compound; system; method; remark; energy barrier for polarization reversal [meV per formula unit]
wurtzite-type GaN with Sc substituting 33.3% of the cations in c-axis-oriented columns; σ = 0, Ga32Sc16N48 cell, lowest unconstrained +P → −P path found for 48 f.u.; HSE06 on r2SCAN+rVV10 geometries; not checked against measurements; 83.8
Sn-substituted Pca2₁ ZrO2, 3.12% of cation sites; all stresses relaxed to zero, one SQS model Zr31SnO64, homogeneous (not domain-wall) switching with polar and spacer layers swapped; r²SCAN; "not checked against measurements; another path to the same state is lower"; 67.2